| Crystal | Symmetry | Case | Method | Remark | Result | experimental value |
|---|---|---|---|---|---|---|
| ZnGeN2 | R-3m, rhombohedral | +2.4% biaxial strain in the (0001) plane, other dimensions held | mBJ | - | reciprocal of the direction-averaged inverse hole effective mass 0.734 m_e | - |
| LiBeSb | P4/nmm, tetragonal | - | PBEsol+D3(BJ) | - | reciprocal of the direction-averaged inverse hole effective mass 0.222 m_e | - |
| B6O | R-3m | - | revPBE | doubtful | reciprocal of the direction-averaged inverse hole effective mass 0.544 m_e | - |
| tetragonal SiS2 | - | - | PBEsol | - | reciprocal of the direction-averaged inverse hole effective mass 1.029 m_e | - |
| GeC | R-3m | -1.2% uniaxial strain along [0001] | GFN1-xTB (tight binding) | - | reciprocal of the direction-averaged inverse hole effective mass 0.249 m_e; strain energy 1.989 meV per atom; uniaxial stress σ (positive in tension) -4.178 GPa | - |
| hexagonal La2O2S | - | +0.8% biaxial strain in the (0001) plane | PBE+D3(BJ) | - | reciprocal of the direction-averaged inverse hole effective mass 1.792 m_e; strain energy 1.406 meV per atom; mean in-plane stress σ∥ (positive = tensile) 1.369 GPa | - |
| B3PAsSb | Imm2 | - | PBEsol+D3 | - | reciprocal of the direction-averaged inverse hole effective mass 0.237 m_e | - |
| CaSeO4 | I41/a | on the lattice of CaMoO4 | PBEsol | doubtful | reciprocal of the direction-averaged inverse hole effective mass 6.610 m_e | - |
| GaAl2P2As | I-4m2, tetragonal | - | PBE | - | reciprocal of the direction-averaged inverse hole effective mass 0.253 m_e | - |
| Al2PSb | P3m1 | at 0.5 GPa | PBE | doubtful: the gap is so narrow that the bands may be inverted | reciprocal of the direction-averaged inverse hole effective mass 0.266 m_e | - |
| wurtzite ZnTe | - | at 3 GPa | GLLB-SC | - | reciprocal of the direction-averaged inverse hole effective mass 0.278 m_e | ZnTe (F-43m) at ambient pressure: hole mass 0.65 m_e (298 K) |
| ScInN2 | R3m, rhombohedral | - | PBE | - | reciprocal of the direction-averaged inverse hole effective mass 0.925 m_e | - |
| antifluorite Li2S | Fm-3m | -2.4% biaxial strain in the (111) plane | GLLB-SC | - | reciprocal of the direction-averaged inverse hole effective mass 0.805 m_e | - |
| spinel ZnAl2S4 | - | - | r²SCAN | - | reciprocal of the direction-averaged inverse hole effective mass 0.613 m_e | - |
| BaPb3Se4 | Pm-3m | - | PBEsol | - | reciprocal of the direction-averaged inverse hole effective mass 0.139 m_e; polycrystalline shear modulus in the Voigt-Reuss-Hill approximation 24.87 GPa; Young's modulus (Voigt–Reuss–Hill average) 63.83 GPa; mixing enthalpy with respect to Fm-3m BaSe and Fm-3m PbSe 26.50 meV per atom; Voigt-Reuss-Hill Poisson ratio ν_VRH 0.283; polycrystalline longitudinal elastic wave velocity vl 3.337 km s⁻¹ | - |
| rock-salt CaS | Fm-3m | - | r²SCAN | - | reciprocal of the direction-averaged inverse hole effective mass 0.524 m_e | - |
| cubic AlP | - | at 2 GPa | PBEsol+D3 | - | reciprocal of the direction-averaged inverse hole effective mass 0.352 m_e | - |
| rock salt RbF | - | at 3 GPa | rSCAN | - | reciprocal of the direction-averaged inverse hole effective mass 2.345 m_e | - |
| rutile SnO2 | P4_2/mnm, tetragonal | +1.5% biaxial strain in the (001) plane | PBEsol | - | reciprocal of the direction-averaged inverse hole effective mass 1.430 m_e; strain energy 4.513 meV per atom; mean in-plane stress σ∥ (positive = tensile) 4.089 GPa | - |
| rock-salt SrTe | Fm-3m | at 2 GPa | PBEsol | - | reciprocal of the direction-averaged inverse hole effective mass 0.317 m_e; polycrystalline shear modulus in the Voigt-Reuss-Hill approximation 24.26 GPa; Young's modulus (Voigt–Reuss–Hill average) 61.54 GPa; second-order elastic constant C11 109.3 GPa; second-order elastic constant C12 11.82 GPa | - |
| zinc blende CdSe | F-43m, cubic | - | GLLB-SC | - | reciprocal of the direction-averaged inverse hole effective mass 0.237 m_e | CdSe (P63mc): hole mass 0.6 m_e (density-of-states) |
| cubic BAs | - | - | revPBE | - | reciprocal of the direction-averaged inverse hole effective mass 0.236 m_e | - |
| MgO | Fm-3m | - | PBE | - | reciprocal of the direction-averaged inverse hole effective mass 0.860 m_e | - |
| GeSiC2 | R3m, rhombohedral | +1.6% biaxial strain in the (0001) plane | PBEsol | - | reciprocal of the direction-averaged inverse hole effective mass 0.376 m_e; polycrystalline shear modulus in the Voigt-Reuss-Hill approximation 143.4 GPa; Young's modulus (Voigt–Reuss–Hill average) 331.8 GPa; second-order elastic constant C11 383.9 GPa; second-order elastic constant C12 53.15 GPa | - |